First-principles data

Within DFT-PBEsol, PtRh4Al5 (P4/m) is found to have an average volume per atom of 13 Å³ per atom.